DFT results

When the band of the O-H stretch of weakly hydrogen-bonded OH bonded to Si (the higher in wavenumber of 2 such; 2 modes per cell) at the reacting site before the step O-H* + Ru(EtCp)(dmpd) → O-Ru(EtCp)* + Hdmpd (dmpd = 2,4-dimethylpentadienyl) on α-cristobalite SiO<sub>2</sub>(101) with a single-silanol density of 4.9 nm⁻² (1.6 nm² supercell) is calculated with rev-vdW-DF2, the average length of the stretching bonds is 0.976 Å.

When the reaction Sc(Me2amd)* + H(Me2amd)(g) → Sc(Me2amd)2* + H* (on O) (Me2amd = N,N'-dimethylacetamidinate) at a top Sc atom (originally bonded to 5 O) on adsorbate-free Sc<sub>2</sub>O<sub>3</sub>(111) (bixbyite) (surface unit cell of 1.67 nm²) is calculated with ωB97M-V//r2SCAN+rVV10 (remark: not checked against measurements; a state may be metastable), the reaction energy of ligand uptake is -0.51 eV.

We ran HISS on Se on O's site in bixbyite In2O3 [Ia-3] (net spin 0 μB at charge +2 and 1 μB at charge +1) (remark: one charge is never the lowest (negative U); from an extrapolated curve; such barriers missed their lab check, and real ones can be far lower) and found that its ΔE<sub>b</sub> for electron capture, q = +2 (classical, from potential energy curves along the configuration coordinate) is 0.12 eV and its nonradiative electron capture barrier in the Marcus approximation, charge state +2 before capture is 0.12 eV.

When the recoil ejection of F from the surface of initially bare Ge(100), with buckled dimers (p(2×2)), then modified (added F: 4.7 per nm²) (kick along the outward normal to the F atom, which has 1 F-Ge bond to the surface and is outermost, 1.28 nm² cell at 0 K, one trajectory after a recoil of 5.18 eV) is calculated with r2SCAN molecular dynamics, the kinetic energy of F along the surface normal at t = 7.81 fs is 3.79 eV, the kinetic energy of F along the surface normal at t = 17.49 fs is 2.20 eV, the kinetic energy of F along the surface normal at t = 30.19 fs is 1.27 eV, the kinetic energy of F along the surface normal at t = 43.3 fs is 0.87 eV and the kinetic energy of F along the surface normal at t = 61.89 fs is 0.62 eV.